Simulation summary

Q: What does r2SCAN+rVV10 give for rhombohedral La2Te in R-3m, No. 166?
A: The magnetic moment is 0.00 μB/atom.